First-principles data

HSE06-D3//r2SCAN+rVV10 predicts that pyridine adsorbed on Si(100)-(2×1), with one F on each dimer atom (intact molecule, surface coverage 0.85 nm^-2) (remark: not checked against measurements; at best metastable, as a reacted form is lower in r2SCAN+rVV10) has an adsorbate binding energy E<sub>b</sub> (more negative = stronger binding) of -0.60 eV.
r2SCAN+rVV10 gives HfF<sub>4</sub> adsorbed on bare θ-TaN(0001), ending in Ta (intact molecule, surface coverage 1.12 nm^-2) (remark: this method missed its lab check; the surface is metastable, as it has a lower form; at best metastable, as a reacted form is lower in r2SCAN+rVV10) an adsorbate binding energy E<sub>b</sub> (more negative = stronger binding) of -2.23 eV.